First-principles data

DFT-r2SCAN gives a Zn atom (neighbours O at 1.92, 1.96 and 1.98 Å; H at 1.62 Å; nearest metal Zn at 2.74 Å; 1.62 Å from the defect) at interstitial H (charge -1; as H on metal; nearest metals Zn at 1.6 Å, Zn at 1.7 Å, Ga at 3.7 Å, In at 3.8 Å and Zn at 3.9 Å) in a-InGaZnO$_{4}$ (low density, 4.75 g/cc) (remark: not checked against measurements; a learned potential made the glass; usually not the lowest form at this charge; includes a lasting rearrangement of the glass; without the cell's charged background, about 0.2 eV higher per unit of positive charge; with the core hole its sign may differ) an initial-state Zn 1s binding-energy shift (relative to its element's mean in the defect-free film) of 0.17 eV and an initial-state Zn 1s binding-energy shift (relative to the same atom without the defect) of 0.30 eV.